Calculated properties

We ran PBEsol on the band of the O-H stretch of hydrogen-bonded OH bonded to Hf and Si (one mode per cell) at the reacting site before the step O-HfBr3* + H2S → O-HfBr2(SH)* + HBr (earlier: HfBr4 binds at O-H and loses Br as HBr) on (101) surface of α-cristobalite SiO2 with 4.9 Q³ silanols/nm² (simulation cell of 1.6 nm²) (remark: such values missed their lab check in r2SCAN+rVV10) and found that its vibrational frequency in the harmonic approximation is 3237 1/cm.
When the band of the antisymmetric N-H stretch of weakly hydrogen-bonded NH2 bonded to Si (5 modes per cell) at the reacting site before the step N-MoF5* + N2H4 → N-MoF4(NHNH2)* + HF (earlier: MoF6 binds at N-H and loses F as HF; one surface proton had also moved) on β-Si3N4(0001) with 6.0 NH2/nm² and 6.0 NH/nm² (simulation cell of 1.5 nm²) is calculated with r2SCAN+rVV10 (remark: such values missed their lab check in r2SCAN+rVV10), the intensity-weighted centroid of the harmonic frequencies is 3608 1/cm and the harmonic frequency with H replaced by D is 2658 1/cm.